Computed values

Si(111) bearing one Cl per top Si atom, following adsorption of 6.9 Cl per nm², reaction HCl(g) → Cl(surface) + 1/2 H2(g), periodic surface cell, 1.15 nm² in area by RPBE//r²SCAN+rVV10 (remark: r2SCAN+rVV10 missed its lab check on metals; a rebuilt layer, which a real surface needn't reach) => mean energy change of the reaction on going from zero to this coverage 0.01 eV
Σ7 (321)[-111] symmetric tilt grain boundary in bcc Fe by RPBE (remark: not checked against measurements) => work of separation into two free surfaces 3.29 J m⁻²
amorphous Al2O3 bearing 7.2 OH groups per square nanometer, surface O atom (bonded to H and 2 Al; donating an H bond to O; 2.5 Å below the adsorbate-free surface's top heavy atom) beside intact adsorbed SiH2Cl2, surface concentration Γ = 0.90 nm⁻² by PBEsol ΔSCF on r²SCAN+rVV10 geometries (remark: its lab check passed, but had no case like this; one small patch, and a learned potential made the glass; the surface is metastable, as it has a lower form; a bond of the surface opens) => O 1s BE (vs. E_vac of the adsorbate-free surface, one-point calibration to experiment) 537.87 eV, XPS chemical shift of O 1s from the substrate component 1.83 eV
elementary step SiH2OC(CH3)(CHC(CH3)(O))(ads) → acac(ads) + SiH2(ads) on the Mo(110) surface, acac: acetylacetonate by harmonic transition-state theory on optB88-vdW//rev-vdW-DF2 (remark: the same calculation in rev-vdW-DF2 missed its lab check on barriers) => decadic logarithm of the forward rate coefficient in s⁻¹ at 200 °C 12.6, decadic logarithm of the forward rate coefficient in s⁻¹ at 300 °C 12.7, decadic logarithm of the forward rate coefficient in s⁻¹ at 400 °C 12.7, log₁₀(k_−1/s⁻¹), reverse step, per site with θ = 1 for each reacting adsorbate, T = 300 °C 6.1
Ga2O3 with an amorphous structure, Ga atom (bonded to 4 O; 3.29 Å from the defect) at an O vacancy holding two H (charge 0; as two H on metals; the missing O was bonded to 4 Ga; nearest metals Ga at 1.8 Å, Ga at 2.1 Å, Ga at 2.2 Å, Ga at 2.3 Å and Ga at 3.2 Å) by LAK on r²SCAN geometries (remark: such values missed their lab check; a learned potential made the glass) => ⁷¹Ga NMR quadrupolar coupling parameter C_Q 9.0 MHz
Yb-substituted GaN in the rocksalt structure (Yb cation-site fraction 25%), σ = 0, single SQS configuration, Ga36Yb12N48 by DFT-LDA (remark: not checked against measurements) => unit-cell dimension a 4.366 Å
dissociation of MoOF3 into MoOF2 and F in the gas phase by r²SCAN-D4//ωB97X-D3(BJ) (remark: not checked against measurements) => BDE at 0 K 4.85 eV
AlN(0001) with 3/4 ML NH2 and 1/4 ML NH3 on the top-layer Al atoms, reaction N-H* + Ru(dmpd)2 → N-Ru(dmpd)* + Hdmpd (Ru(dmpd)2 = bis(2,4-dimethylpentadienyl)ruthenium), 1.00 nm² of surface per supercell by HSE06-D3(BJ)//r²SCAN+rVV10 (remark: not checked against measurements; the polar slab has an unscreened field) => adsorbed-product state energy with respect to the isolated reactants 1.78 eV, ΔE_rxn (separated reactants → separated products) 3.04 eV, reaction energy from the separated reactants to the separated products, with the surface annealed -0.19 eV, desorption energy of the gaseous by-product 1.26 eV
gallium zinc oxide (amorphous, 1 Ga per 2 Zn), O atom (bonded to 2 Ga and 1 Zn; 2.91 Å from the defect) at an O vacancy holding one H (charge +1; as H on metal; the missing O was bonded to 2 Ga and 2 Zn; nearest metals Ga at 1.7 Å, Zn at 2.5 Å, Zn at 2.7 Å, Zn at 3.4 Å and Ga at 3.6 Å) by r²SCAN (remark: such values missed their lab check; a learned potential made the glass; includes a lasting rearrangement of the glass) => ¹⁷O quadrupole coupling C_Q (eQV_zz/h) 5.20 MHz, η (EFG) 0.45
the gas-phase dissociative ionization e⁻ + GaH2F → GaHF⁺ + H + 2 e⁻ by ωB97M-V//ωB97X-D3(BJ) (remark: not checked against measurements) => 0 K thermochemical limit for the reaction 11.23 eV
InGaZnO4 (amorphous, quench rate = 3 K/ps), Ga atom (bonded to 5 O; 3.82 Å from the defect) at an O vacancy holding two H (charge +2; as one H on metal and a hydroxyl; the missing O was bonded to 1 In, 1 Ga and 2 Zn; nearest metals Ga at 1.9 Å, Zn at 2.1 Å, Zn at 2.5 Å, In at 2.6 Å and Ga at 3.5 Å) by r²SCAN (remark: such values missed their lab check; a learned potential made the glass; includes a lasting rearrangement of the glass; the sign means little, as η is near 1) => ⁷¹Ga NMR quadrupolar coupling parameter C_Q -12.4 MHz, η (EFG) 0.90
monoclinic hafnium oxide, oxygen divacancy, charge state -3, total spin 1/2, O sites with CN = 4 (avg. O–Hf 2.20 Å) and CN = 4 (avg. 2.20 Å), point group ≈ Ci by PBEsol on HSE06 geometries => N↑ − N↓ summed over all Hf atoms 0.73 electrons, N↑ − N↓ summed over all O atoms 0.27 electrons